DFT results

compound  symmetry  case  theory  remark  Voronoi spin population of the atom [electrons]
4H-SiC  P6_3mc  C self-interstitial next to a Si-on-C antisite defect, 4H polytype, charge +1, spin 1/2, on the quasi-cubic site of C, about Cs symmetry, nucleus: C with 1 C at 1.43 Å and 3 Si at 1.80 to 1.91 Å, part of the defect and with the most spin  r2SCAN on HSE06 geometries  this charge is never the stable one  0.563
HfO2  Pca21  Si on Hf's site next to a vacancy of O, charge -3, spin 1/2, on the O site with 3 Hf at a mean 2.10 Å, about C1 symmetry, nucleus: Hf with 6 O at 2.08 to 2.76 Å and 1 Si at 2.59 Å, 2.59 Å from the atom with the most spin  DD-PBE0 on HSE06 geometries  the electron may be partly the host's own  0.215